{"compound": "Ti5Te4", "space_group": "I4/m", "system": "(100)-plane biaxial strain: +1.6%, cell clamped out of plane", "method": "r2SCAN", "density of states within about 0.2 eV of the Fermi energy [states/eV per atom]": 0.771, "elastic strain energy [meV per atom]": 4.083, "average in-plane stress (σxx + σyy)/2 (tensile > 0) [GPa]": 2.112}
{"compound": "FePt2Mn6", "space_group": "C2/m", "system": "on the lattice of FePt2Ni6", "method": "PBEsol", "remark": "doubtful", "magnetization M [Bohr magnetons per atom]": 0.37}